Calculated properties

amorphous InGaZnO4 (cooled at 270 K/ps), O atom (neighbours Ga at 1.86 Å (which has 4 O), In at 2.12 Å (5 O), In at 2.13 Å (3 O); 2.79 Å from the defect) at an O vacancy holding one H (charge 0; as H on metal; the missing O was bonded to 2 In, 1 Ga and 1 Zn; nearest metals Ga at 1.8 Å, Zn at 1.8 Å, In at 2.3 Å, In at 3.5 Å and In at 3.6 Å) by HSE06 on r2SCAN geometries (remark: not checked against measurements; a learned potential made the glass; this form is never the stable one in HSE06) → ¹⁷O isotropic hfcc -36.9 MHz, ¹⁷O hyperfine coupling Axx (smallest-magnitude principal value) -26.5 MHz, principal value of A(¹⁷O) with the second-largest magnitude -27.0 MHz, largest-magnitude ¹⁷O A-tensor principal component -57.3 MHz